First-principles data

## Ga6AlSb7 (space group No. 119)
DFT-PBEsol results
elastic constant C33: 81.00 GPa
elastic constant C44: 38.91 GPa
Poisson's ratio (Hill average): 0.251
Vickers hardness (empirical estimate): 4.685 GPa
longitudinal speed of sound in a polycrystal: 4.165 km/s
transverse speed of sound in a polycrystal: 2.402 km/s

## Rh2CuAl3 (space group No. 123)
DFT-PBEsol results
elastic constant C33: 250.9 GPa
elastic constant C44: 117.9 GPa
Drude plasma energy (mean over directions): 4.835 eV
Drude plasma energy (in the basal plane): 4.655 eV
Drude plasma energy (along c): 5.176 eV
resistivity times mean free path, ρλ (mean over directions): 16.25 10⁻¹⁶ Ω m²